- Hf-Au-Cu-Zn compound HfAuCuZn in #216, (1 1 0)-oriented surface, 8.9 Å thick: DFT (LDA) work function 4.40 eV